Computed values

K2MoI2Cl4 (C2/m, monoclinic) | r²SCAN+U+rVV10 shifted to the HSE06 gap | computed onset–gap separation (E_onset − E_gap): 0.39 eV | direct absorption onset at α = 10 μm⁻¹: 2.93 eV | direct optical absorption coefficient α at λ = 589 nm: 0.75 per μm | η_max of an ideal 0.5 μm thick solar cell (direct transitions only): 14.6 %
CIPS (CuInP2S6) (Cc) | r²SCAN+rVV10 | stiffness coefficient c11: 118 GPa | stiffness coefficient c12: 35.8 GPa | stiffness coefficient c13: 7.6 GPa | stiffness coefficient c22: 116 GPa | stiffness coefficient c23: 7.1 GPa | stiffness coefficient c33: 35.5 GPa
Eu6ReO12 (R-3, rhombohedral) | r2SCAN meta-GGA | ρλ figure of merit along the worst transport axis: 337 ×10⁻¹⁶ Ω m² | transport spin polarisation: 100 %
K2AgNbS4 (Fddd, orthorhombic) | r²SCAN+rVV10 shifted to the HSE06 gap | refractive index along the a axis at 589 nm: 2.46 | refractive index nb at 589 nm: 2.43 | c-axis refractive index at 589 nm: 2.36
LaMn2P2 (I4/mmm) | r2SCAN meta-GGA | lightness in the CIE L*a*b* color space: 71 | a* (CIELAB colour): -1 | b* (CIELAB color): 1 | CIELAB chroma C*: 1
Pd2Cu3 (P4/mmm, tetragonal) | r2SCAN meta-GGA | computed energy gap: 0.00 eV
Pd2PtBi (Pmma) | r2SCAN meta-GGA | spectral width of the hyperbolic regime: 0.00 eV | mean imaginary part of the interband dielectric function from 800 to 2500 nm: 57
MgPd4Pt2 (C2/m, monoclinic) | r2SCAN meta-GGA | closest Mg–Pd contact distance: 2.74 Å | closest Pd–Pt contact distance: 2.75 Å
Y2Pd4Pt2B (I4/mmm, tetragonal) | r2SCAN meta-GGA | real part ε1 of the complex permittivity for 633 nm light: 4.2 | imaginary part of the dielectric function at 633 nm: 22
La4RuPd2 (C2/m, monoclinic) | r2SCAN meta-GGA | average atomic basin volume of lanthanum from Bader analysis: 26.8 Å3 | average atomic basin volume of ruthenium from Bader analysis: 29.3 Å3 | average atomic basin volume of palladium from Bader analysis: 30.6 Å3
Mn3Ru4Al (Pmmm, orthorhombic) | r2SCAN meta-GGA | slope of ln(magnetic moment) vs. ln(volume): 0.91 | bulk modulus under hydrostatic loading: 211 GPa
TiSnO4 (Cm, monoclinic) | r2SCAN meta-GGA | n(O 2p) per atom summed over filled states: 5.0 | normalized first moment of the occupied O 2p projected density of states about the VBM: -2.62 eV
FeIrCuZn (I-4m2, tetragonal) | r2SCAN meta-GGA | closest Fe–Cu contact distance: 2.57 Å | closest Fe–Ir contact distance: 2.57 Å | closest Ir–Zn contact distance: 2.57 Å
La3Pt4 (R-3, rhombohedral) | r2SCAN meta-GGA | mean imaginary part of the interband dielectric function from 800 to 2500 nm: 32
BaCuBe2F8 (C2/m, monoclinic) | r²SCAN+U | computed Eg (direct): 3.21 eV
NbRu (P4/mmm) | r2SCAN meta-GGA | optical reflectivity R at 450 nm: 61 % | optical reflectivity R at 550 nm: 58 % | optical reflectivity R at 633 nm: 54 % | optical reflectivity R at 650 nm: 54 %